ZrNi4P2 in P4_2/mnm, no. 136 was studied in r²SCAN, where its bulk modulus equals 212 GPa.

Within r²SCAN+rVV10, the (100) surface of Lu2MgTe4 in Fd-3m (remark: may be polar) is found to have a surface energy of 0.66 J/m².

Within r²SCAN+D4, Bi7GaGe8Te20 in P3m1, no. 156 is found to have a net magnetic moment of 0.00 μB per atom.

Within r²SCAN, La3Ni2Ga3 in Cmcm is found to have a surface energy of the lowest termination of the easiest face of 0.65 J/m² and a work function of the lowest termination of the easiest face of 2.34 eV.

Within r²SCAN, a (113) slab of ZrPd5Si in P4/mmm, no. 123 is found to have a work function of 4.79 eV.

Zr5C3N2 in R-3m, no. 166 was studied in r²SCAN, where its density equals 6.81 g/cm³, its energy above competing phases equals 8 meV/atom, its cohesive energy equals 7.51 eV/atom and its states at Fermi level equals 0.21 per eV per atom.

Hg8Zn3FeTe12 in P1 was studied in r²SCANh, where its net magnetic moment equals 0.00 μB per atom.

Hf2CoP in P2_1/m, no. 11 was studied in r²SCAN, where its shear modulus equals 95 GPa and its Young's modulus equals 242 GPa.

Ca16Cr15MoO48 in P-1, no. 2 was studied in r²SCAN+U (remark: the magnetic order is undecided), where its largest atomic moment equals 2.15 μB, its magnetisation equals 0.05 T and its lead of parallel spins over the best other order equals -10 meV per magnetic atom.

Within r²SCAN+U+rVV10, a (010) slab of Cu2VO3(PO4) in Cc, no. 9 (remark: perhaps lowered by a distortion) is found to have a surface energy of 0.81 J/m².

Ca12Ni6Pt6BP12 in Pm, no. 6 (spin polarization neglected) was studied in r²SCAN, where its formation energy equals -1.06 eV per atom.

Within r²SCAN, TaNb3 in Fm-3m, no. 225 is found to have a shear modulus of 39 GPa and a Young's modulus of 110 GPa.